Computed values

Formula, Case, Functional, Remark, Δz of O from the topmost clean-surface atoms (positive outward) [Å], Shortest O–Si distance [Å], Shortest O–Mo distance [Å], Distance from O to its nearest O neighbor in the adlayer [Å], net Bader charge of O [e]
subsurface interstitial O under the Mo/Si-terminated tetragonal MoSi2(110) surface, "weakest-bound O at 5.6 atoms/nm² (3/cell), most stable subsurface site at depth ≤ 2.15 Å, others still adsorbed", rev-vdW-DF2, "metastable, as a structure with another adatom moved lies lower", -0.52, 1.74, 2.11, 2.38, -1.34